Calculated properties

[DFT-HSE06] IGZO (InGaZnO4) (P2/m, No. 10), Pt dopant on a Ga site (PtGa), Ga and Zn ordered in rows, charge +2, spin 1/2, about C1 symmetry, nucleus: Pt with 5 O at 1.85 to 2.03 Å, part of the defect and with the most spin: net spin on the atom (in its Voronoi cell) = 0.452 electrons, net s spin on the atom (in its PAW sphere) = -0.001 electrons, net p spin on the atom (in its PAW sphere) = 0.009 electrons, net d spin on the atom (in its PAW sphere) = 0.424 electrons
[HSE06 on r2SCAN geometries] non-crystalline In-Zn oxide of metal composition In:Zn = 1:1, O atom (bonded to 4 Zn; 3.46 Å from the defect) at an O vacancy (charge 0; the missing O was bonded to 3 In and 1 Zn; nearest metals Zn at 1.8 Å, In at 2.0 Å, In at 2.5 Å, In at 2.7 Å and Zn at 2.8 Å) (remark: such values missed their lab check; a learned potential made the glass): quadrupole coupling C_Q of ¹⁷O = 2.72 MHz
[rev-vdW-DF2] SiH4 adsorbed on F-precovered Ir(111) with 7.8 F atoms per nm², surface cell area 1.03 nm² (remark: an adsorbed state may be short-lived; only a state on top of the layer, and a chemisorbed one may have been missed; it may split as it lands): Si-H bond length within the adsorbate = 1.49 Å
[DFT-HSE06] monoclinic arsenic triselenide (P2_1/c, No. 14), Ge dopant on a Se site (GeSe), 4e Wyckoff site, 2 As neighbours, mean distance 2.43 Å: distance from the Ge atom to its nearest neighbour, As (charge -2) = 2.48 Å, displacement of the Ge atom from the lattice site (charge -2) = 0.63 Å
[rev-vdW-DF2] reaction Sc(CH3CH(CH2)CH3)Cp2* → Sc(CH3C(CH2)CH3)Cp2* + H* on Al/Sc-terminated Al3Sc(111) (remark: this method missed its lab check; a pose with a barely broken bond is lower): activation barrier from the adsorbed reactant = 0.56 eV
[PBE0-D3(BJ)] gaseous Te(SiH3)2: dipole moment = 0.62 D, HOMO energy = -6.56 eV, calculated HOMO-LUMO gap = 5.71 eV, zero-point energy = 131.4 kJ/mol, standard entropy at 298 K = 350 J/(mol K), harmonic wavenumber of the strongest infrared band = 860 cm-1
[DFT-r2SCAN] an interstitial O2 molecule in amorphous In-Ga-Zn oxide (In:Ga:Zn = 4:2:3) (remark: a learned potential made the glass; not checked against measurements, and a related check on crystals missed): standard deviation over sites beside voids of the effective correlation energy U = 0.17 eV
[RPBE] diffusion of the Al vacancy along the coincidence interface of RuAl(110) with Ti(0001), near-coincidence match 10:18, rotated through 5.3°, Ti layer strained in plane by -2.2% and -4.2% (remark: the same calculation in r2SCAN missed its lab check; an idealized interface; metastable, as the host can rebuild around the defect; not relaxed in its magnetic state): segregation energy from the same defect in bulk RuAl (negative if bound) = -0.80 eV
[DFT-PBEsol] rhodium (Rh) (Fm-3m, No. 225), open [11-2] step on the (111) surface, non-reconstructed (354) vicinal slab, 1 ML step height, 10.7 Å terrace width: lowering of the step energy by relaxation (per period) = 152 meV, number of missing neighbours per period (within 3.20 Å, beyond the terraces') = 4, step period = 4.62 Å, step height = 2.18 Å
[PBE0-D3(BJ)//ωB97X-D3(BJ)] gas-phase dissociative ionization e⁻ + CH2tBu → CH3C(CH)(CH3)2 + H⁺ + 2 e⁻, parent molecule: neopentyl radical (remark: not checked against measurements; a ground state's spin is unsure): thermochemical threshold energy at 0 K = 18.15 eV
[r2SCAN with semicore states] a-In–Ga–Zn–O with cation ratio In:Ga:Zn = 1:3:6, O atom (bonded to 1 In, 1 Ga and 2 Zn at 1.85 to 2.23 Å), defect-free, melt-quenched sample 2 (remark: such values missed their lab check; a learned potential made the glass): quadrupole coupling C_Q of ¹⁷O = 4.07 MHz
[r2SCAN+rVV10] TiN (100), bare, MoF6 adsorbed on a full inhibitor layer of acetylacetone (enol) (bound by Hacac → C5H7O2* + ½ H2; 3.4 per nm²), less one molecule per cell,, 1.78 nm² supercell (remark: not checked against measurements): molecular adsorption energy (negative if bound) = -4.58 eV
[PBEsol ΔSCF on r2SCAN+rVV10 geometries] pristine ruthenium (0001) substrate, surface Ru atom (bonded to 9 Ru, and to Cl and Ta of the adsorbate; level with the adsorbate-free surface's top heavy atom) beside the adsorbed product of the step TaCl5 → TaCl4* + Cl*, surface coverage 0.99 nm⁻² (remark: its lab check passed, but had no case like this; the product may have lower forms): core-level Ru 3d5/2 binding energy (from the Fermi level, calibrated to one measured line) = 279.78 eV, core-level Ru 3d5/2 binding-energy shift (relative to the substrate's own line) = -0.21 eV
[r2SCAN+rVV10] anatase cell of 16 TiO2 units with 1 Ga and 1 Ta occupying Ti positions, most stable of the configurations tested, unstressed (remark: this method missed its lab check; these methods wrongly put other TiO2 phases below rutile): energy relative to the rutile phase = 14.9 meV per formula unit
[DFT-PBEsol] hydroxylated m-HfO2(-111) surface (OH coverage: 2.3 nm⁻² terminal, 2.3 nm⁻² bridging), band of the antisymmetric Hf-O stretch of O bonded to two Hf (mixed with the antisymmetric Hf-O stretch of O bonded to three Hf; one mode per cell) at the reacting site after the step (O)2HfCl2* + H2O → (O)2HfCl(OH)* + HCl (earlier: HfCl4 binds at O-H and loses Cl as HCl, then the grafted group loses Cl as HCl to another O-H), cell area 1.3 nm² (remark: not checked against measurements; the product may have lower forms; rough, from few k-points): infrared intensity (per cell, summed over both in-plane directions) = 770 km/mol
[r2SCAN with spin–orbit coupling] hcp hafnium, after r2SCAN structural relaxation: mean Fermi velocity = 5.00 ×10⁵ m/s
[r2SCAN-D4//ωB97X-D3(BJ)] the gas-phase ion-pair formation e⁻ + Se2 → Se⁺ + Se⁻ + e⁻, parent molecule: diselenium (remark: not checked against measurements): thermochemical threshold energy at 0 K = 11.39 eV
[PBEsol ΔSCF on r2SCAN+rVV10 geometries] Si(100)-(2×1), with one H on each dimer atom, Ga atom (in Cl3Ga; bonded to 3 Cl, and to Si of the surface) of reacted GaCl3 (inserted into a surface Si-Si bond), coverage 0.85 per nm² (remark: its lab check passed, but had no case like this; its calibration, in a metal, may not carry over; other products may be lower): core-level Ga 2p3/2 binding energy (from the vacuum level of the adsorbate-free surface, calibrated to one measured line) = 1122.24 eV
[rev-vdW-DF2] SiClI–TiSi2(131) adsorption system (Strukturbericht C54 substrate, Si/Ti termination, Miller indices in the a < b < c setting): shortest bond from adsorbate Cl to surface Ti = 2.47 Å, shortest bond from adsorbate Si to surface Si = 2.33 Å, shortest bond from adsorbate Si to surface Ti = 2.75 Å, shortest bond from adsorbate I to surface Ti = 2.83 Å, Cl-Si bond length within the adsorbate = 2.33 Å, Si-I bond length within the adsorbate = 2.78 Å
[ωB97X-D3(BJ)] gaseous IrCp(cod)⁺, doublet, cation of: (1,5-cyclooctadiene)(cyclopentadienyl)iridium: Hirshfeld charge on the Ir atom = 0.28 e, Hirshfeld charge on the cyclopentadienyl ligand = 0.34 e, Hirshfeld charge on the 1,5-cyclooctadiene ligand = 0.38 e, Hirshfeld spin population on the Ir atom = 0.52, Hirshfeld spin population on the cyclopentadienyl ligand = 0.24, Hirshfeld spin population on the 1,5-cyclooctadiene ligand = 0.24
[r2SCAN+rVV10//rev-vdW-DF2] the reaction cyclo[CH(SiCl)CHCHCHCH]* → (Cp)* + SiCl* on Si-terminated NbSi2(10-12) (remark: the same calculation in rev-vdW-DF2 missed its lab check; the barrier may be too low, as DFT didn't follow the whole path): activation barrier from the adsorbed reactant = 0.54 eV
[DFT-r2SCAN] alpha-quartz silica (P3_221, No. 154), As dopant on a Si site paired with a Ge dopant on a Si site (AsSi–GeSi), in the q = +1 charge state (remark: such values missed their lab check): initial-state Si 2p binding-energy shift from the perfect crystal (one atom 4.4 Å from the defect's centre) = 0.63 eV, initial-state O 1s binding-energy shift from the perfect crystal (one atom 5.0 Å from the defect's centre) = 0.66 eV
[DFT-HSE06] Pd2In3 (P-3m1, No. 164) (remark: not checked against measurements): Fermi surface area summed over both spins = 21.0 Å⁻², mean Fermi velocity = 11.6 ×10⁵ m/s, density of states at the Fermi level = 0.238 states/(eV atom)
[DFT-r2SCAN] a-In–Ga–Zn–O with cation ratio In:Ga:Zn = 2:1:2, In atom (bonded to 5 O; 2.83 Å from the defect) at an O vacancy holding two H (charge +2; as one H on metal and a hydroxyl; the missing O was bonded to 1 In, 1 Ga and 2 Zn; nearest metals Zn at 1.8 Å, Zn at 2.0 Å, Ga at 2.2 Å, In at 2.9 Å and Zn at 3.3 Å) (remark: not checked against measurements; a learned potential made the glass; without the cell's charged background, about 0.2 eV higher per unit of positive charge; with the core hole its sign may differ): initial-state In 1s binding-energy shift (relative to its element's mean in the defect-free film) = 0.06 eV, initial-state In 1s binding-energy shift (relative to the same atom without the defect) = 0.00 eV